Calculated properties

With r2SCAN+D3(BJ), we obtain for Cd<sub>4</sub>ZnSSe<sub>4</sub>(11-20) surface (R3m, No. 160) (8.4 Å film) (remark: doubtful: it includes the strain energy of another functional's geometry) a surface energy of 0.47 J/m².
Calculations on a neutral C interstitial in Fe3CoSi4 (R3) (32-atom cell, from the pure elements) with AM05 (remark: doubtful: it includes the strain energy of another functional's geometry) yield a formation energy of 3.25 eV.
With PBEsol, we obtain for TiNiCu<sub>2</sub> (P2<sub>1</sub>/m, No. 11) a DOS near E<sub>F</sub> (about ±0.2 eV) of 0.681 states/eV per atom, a Voigt–Reuss–Hill shear modulus of 49.91 GPa, a Young's modulus (Voigt–Reuss–Hill average) of 136.2 GPa, a ν (Hill average) of 0.365, a v<sub>L</sub> (polycrystal) of 5.429 km/s and an aggregate shear-wave velocity V<sub>S</sub> of 2.504 km/s.
With HSEsol, we obtain for β-U<sub>2</sub>N<sub>3</sub>(0001) surface (11.3 Å film) a largest local magnetic moment (spin contribution) of 1.348 μ_B.
With HSE06, we obtain for Cr<sub>3</sub>Pt<sub>2</sub>Au<sub>3</sub> (Cmmm, No. 65) (remark: not the ground state) a magnetic moment per atom of 1.63 μB per atom.
With r2SCAN, we obtain for tantalum on the titanium site in A15 Ti<sub>3</sub>Ir (Pm-3n, No. 223) (1 in 24) a DOS near E<sub>F</sub> (about ±0.4 eV) of 1.194 states/eV per atom.
With LDA, we obtain for the (100) surface of CaCo2SiP (I4mm) (3.8 Å film) a DOS near E<sub>F</sub> (about ±0.2 eV) of 0.749 states/eV per atom.
With r2SCAN, we obtain for Al substituting for Sc in rock-salt ScSe (Fm-3m) (1 in 16) (remark: doubtful) a substitutional energy of 2.66 eV.
Calculations on K<sub>2</sub>CdSnS<sub>4</sub>(001) surface (I-42m, No. 121) (13.4 Å film) with PET-OMat-S (machine-learned potential) yield a surface energy of 0.64 J/m².
With r2SCAN, we obtain for gold on the silicon site in Ba<sub>3</sub>SiO<sub>5</sub> (I4/mcm, No. 140) (1 in 4) a substitutional energy of 11.60 eV.
With r2SCAN, we obtain for cadmium on the platinum site in 1T-PtTe<sub>2</sub> (1 in 9) a substitutional energy of 1.18 eV.
With PET-OMat-S (machine-learned potential), we obtain for Ba<sub>4</sub>Sr<sub>8</sub>MgIn<sub>3</sub> (I4mm, No. 107) a volume of 47.3 Å3/atom.
With PET-MAD-S 1.6 (machine-learned potential), we obtain for ScAgGa(11-20) surface (P6<sub>3</sub>/mmc, No. 194) (4.4 Å film) a surface energy of 1.34 J/m².
With SevenNet-0 (machine-learned potential), we obtain for FeCo<sub>4</sub>Al<sub>5</sub> (P4/mmm, No. 123) a Voigt–Reuss–Hill shear modulus of 81.65 GPa, a Young's modulus (Voigt–Reuss–Hill average) of 214.0 GPa, a C<sub>11</sub> of 253.9 GPa, a C<sub>12</sub> of 156.5 GPa, a C<sub>13</sub> of 153.3 GPa and a C<sub>33</sub> of 260.4 GPa.
Calculations on Ge3AsP2 (C2/m) with r2SCAN+D3(BJ) yield a lattice parameter along the a axis of 15.71 angstrom, a length of lattice vector b of 3.676 angstrom, a unit-cell parameter c of 9.422 angstrom, a mass density of 4.449 g cm⁻³, a mean nearest-neighbour (NN) spacing of 2.355 angstrom and a lattice parameter β (conventional cell) of 103.3 deg.
Calculations on TiFe<sub>2</sub>Al (P4/mmm, No. 123) with r2SCAN yield a DOS near E<sub>F</sub> (about ±0.4 eV) of 0.642 states/eV per atom and a largest local magnetic moment (spin contribution) of 0.762 μ_B.